With DFT-HSE06, we obtain for Cl on S's site next to Cl on S's site in zinc-blende ZnS in F-43m a net magnetic moment of the defect with charge +2 of 0 μB.

Calculations on Sb_Te in paratellurite (TeO2) with DFT-HSE06 yield a ZPL position for electron capture by a center of charge 0 of 3.11 eV, a Franck-Condon shift dFC for capture of an electron by a center of charge 0 of 1.03 eV, an average phonon energy for electron capture in charge state 0 of 69 meV, a lower limit of the Huang-Rhys parameter for electron capture at q = 0 of 15.0, a classical NMP barrier (e⁻ capture, initial charge state 0) of 1.05 eV and a PL peak position for radiative electron capture by the 0 charge state of 2.08 eV.

With r²SCAN+U, we obtain for the CsFe3(SeO3)2F6(11-22) surface in P-3m1, #164 (O-terminated, with a half-occupied layer of F, O, a half-occupied layer of Se, Fe, a half-occupied layer of F, F, O, O, CsFe and O beneath) a surface energy per unit area of 0.64 J m-2.

With r²SCAN with HSE06 band edges, we obtain for I_Te in IrSbTe in P213, #198 (defect formation energy minimized over growth conditions) (remark: further charges may be stable) a defect formation energy ΔHD,q (q = +1, EF = EV) of 0.74 eV and a defect formation energy ΔHD,q (q = 0, EF = EV) of 1.97 eV.

With r²SCAN with HSE06 band edges, we obtain for Si_V in BiMgVO5 in P21/c, #14 (remark: further charges may be stable) a ZPL position for electron capture by a center of charge 0 of 3.21 eV, a Franck-Condon shift dFC for capture of an electron by a center of charge 0 of 1.20 eV, an average phonon energy for electron capture in charge state 0 of 63 meV, a lower limit of the Huang-Rhys parameter for electron capture at q = 0 of 19.1, a classical NMP barrier (e⁻ capture, initial charge state 0) of 0.85 eV and a PL peak position for radiative electron capture by the 0 charge state of 2.02 eV.

With DFT-r2SCAN, we obtain for the BiAlIrO6(10-12) surface in P-31c, #163 (terminated by 2 O, with 2 O and AlIr beneath) a scalar surface stress ½ Tr f (positive if tensile) of -0.1 N/m.

With r²SCAN with HSE06 band edges, we obtain for Nb_Hf in CaHfS3 in Pnma, #62 (remark: further charges may be stable) a no. of unpaired e⁻ (charge +1) of 0.00, a no. of unpaired e⁻ (charge 0) of 1, a no. of unpaired e⁻ (charge -1) of 2 and a no. of unpaired e⁻ (charge -2) of 3.

With r²SCAN with HSE06 band edges, we obtain for interstitial Li in Sr(NO3)2 in Pa-3 (remark: further charges may be stable) a no. of unpaired e⁻ (charge +1) of 0.00 and a no. of unpaired e⁻ (charge 0) of 1.

With DFT-r2SCAN, we obtain for the LiRh(10-11) surface in P-6m2, #187 (Li-terminated, with Rh beneath) a vacuum work function of 3.70 eV.

With DFT-r2SCAN, we obtain for the NdNiGa2(1 3 1) surface in Cmmm, #65 (Ni-terminated, with Ga beneath) a shift of the outer Ni atoms toward the vacuum, relative to the slab midplane of -0.45 Å.

With DFT-r2SCAN, we obtain for a dilute Al solute in GaTi3N2 in P63/mmc (remark: it replaces Ga) a solution energy E_sol at solute saturation of 0.03 eV and a volume change of 0.3 Å³ per solute atom.

Calculations on Ta_i in beta-Si3N4 (defect formation energy minimized over growth conditions) with r²SCAN with HSE06 band edges yield a defect formation energy with EF halfway between the VBM and CBM of 6.76 eV.

With r²SCAN+rVV10 with HSE06 band edges, we obtain for Fe_Bi in BiPS4 in Ibca, #73 (8e (0, 0.25, 0.11)) (remark: further charges may be stable) a trap level Et − Ev (3+/2+) of 0.64 eV, a trap depth Ec − Et (3+/2+) of 1.65 eV, a trap level Et − Ev (2+/0) of 0.97 eV, a trap depth Ec − Et (2+/0) of 1.32 eV, a trap level Et − Ev (0/−) of 1.35 eV and a trap depth Ec − Et (0/−) of 0.93 eV.

Calculations on Co2TaTe3 in P21/m, #11 with r²SCAN+rVV10 yield an energy of exfoliation of 23.7 meV/Å^2, a per-atom exfoliation energy of 78 meV atom⁻¹, a single-layer electronic density of states at the Fermi energy of 0.33 per eV per atom, a monolayer WF of 4.47 eV and a net magnetic moment of the monolayer of 0.63 μB per formula unit.

With r²SCAN with HSE06 band edges, we obtain for H_i in Zn2SnSiN4 in Pmn21, #31 (defect formation energy minimized over growth conditions) a defect formation energy ΔHD,q (q = +1, EF = EV) of -0.41 eV, a defect formation energy ΔHD,q (q = 0, EF = EV) of 2.12 eV and a defect formation energy ΔHD,q (q = -1, EF = EV) of 5.28 eV.

With DFT-HSE06, we obtain for the C12H8N4S4Zn(1 0 0) surface in C2/c, #15 (S-terminated, with CH beneath, from the bulk band edges) an electron affinity χ of 3.31 eV.

Calculations on Mg_Cu in Cu2HgSnSe3S in Cm, #8 (defect formation energy minimized over growth conditions) with r²SCAN with HSE06 band edges yield a defect formation energy ΔHD,q (q = +1, EF = EV) of 0.05 eV and a defect formation energy ΔHD,q (q = 0, EF = EV) of 0.45 eV.

Calculations on the SrAu4Al8Si(0 0 1) surface in P4mm, #99 (Sr-terminated, with Si beneath) with DFT-r2SCAN yield a vacuum work function of 2.04 eV.

With DD-RSH-CAM, we obtain for interstitial C in zinc-blende GaAs in F-43m a ZPL position for electron capture by a center of charge +1 of 0.94 eV, a Franck-Condon shift dFC for capture of an electron by a center of charge +1 of 1.17 eV, an average phonon energy for electron capture in charge state +1 of 10 meV, a lower limit of the Huang-Rhys parameter for electron capture at q = +1 of 121.6 and a classical NMP barrier (e⁻ capture, initial charge state +1) of 0.01 eV.

Calculations on C on O's site next to Ga on Si's site in α-quartz SiO2 in P3221 with DFT-r2SCAN (remark: C_O–Ga_Si can rearrange into a lower defect) yield a complex binding energy for (C_O–Ga_Si)[0] from C_O[+] + Ga_Si[−] (positive if bound) of 2.64 eV, a complex binding energy for (C_O–Ga_Si)[−] from C_O[0] + Ga_Si[−] (positive if bound) of 0.14 eV and a complex binding energy for (C_O–Ga_Si)[2−] from C_O[−] + Ga_Si[−] (positive if bound) of -0.71 eV.

With DFT-HSE06, we obtain for Ge vacancy in Cu2CdGeSeS3 in Cm a trap level Et − Ev (2+/+) of 0.41 eV, a trap depth Ec − Et (2+/+) of 1.00 eV, a trap level Et − Ev (−/2−) of 1.06 eV and a trap depth Ec − Et (−/2−) of 0.35 eV.

Calculations on the Sr5Pd2In(0 0 1) surface in I4/mcm, #140 (terminated by a half-occupied layer of In, with 2 Sr beneath) with DFT-r2SCAN yield a surface energy per unit area of 0.61 J m-2.

Calculations on MgSiAsP in Cc with DFT-r2SCAN yield an energy above the convex hull of 2 meV atom⁻¹, a cohesive energy (E_coh) of 3.63 eV atom⁻¹ and a ρ of 2.98 g cm⁻³.

With DFT-r2SCAN, we obtain for dilute-limit Mg incorporation in ε-Ag3Sn (remark: it replaces Sn; with a chemical potential of 0.0 eV for the replaced atom) a solution energy E_sol (elemental solute reference) of -0.50 eV.

With DFT-r2SCAN, we obtain for the Zr7S12(0 0 1) surface in P-1, #2 (terminated by a half-occupied layer of Zr, with 6 S beneath) a vacuum work function of 4.14 eV.

Calculations on the (001) surface of D022 NbPd3 in I4/mmm (ending in half a plane of Pd over NbPd) with DFT-r2SCAN yield a surface energy per unit area of 2.14 J m-2.

Calculations on Li_i-As_N in hexagonal GaN with DFT-HSE06 yield a net magnetic moment of the defect with charge +2 of 1 μB and a net magnetic moment of the defect with charge +1 of 0 μB.

Calculations on the wolframite-type GaTaO4(1 1 1) surface in P2/c, #13 (O-terminated, with O and O beneath, from the bulk band edges) with DFT-r2SCAN yield an electron affinity χ of 3.85 eV.

With DFT-r2SCAN, we obtain for the melilite-type Sr2ZnGe2OS6(1 1 0) surface (terminated by a half-occupied layer of Zn, with 2 S beneath, from the bulk band edges) an electron affinity χ of 3.35 eV.

Calculations on the (100) surface of HgAl2Te4 in I-4 (ending in Te over half a plane of Te and HgAl2) with r²SCAN+rVV10 yield a shift of the outer Te atoms toward the vacuum, relative to the slab midplane of 0.17 Å.

With r²SCAN with HSE06 band edges, we obtain for interstitial H in HfGe2O6 in C2/c (in the growth that favours it most) a defect formation energy ΔHD,q (q = +1, EF = EV) of -2.69 eV and a defect formation energy ΔHD,q (q = -1, EF = EV) of 5.65 eV.

Calculations on Mg_In in ordered In0.5Al0.5N in Pmc21, #26 with r²SCAN with HSE06 band edges (remark: further charges may be stable) yield a no. of unpaired e⁻ (charge 0) of 1 and a no. of unpaired e⁻ (charge -1) of 0.00.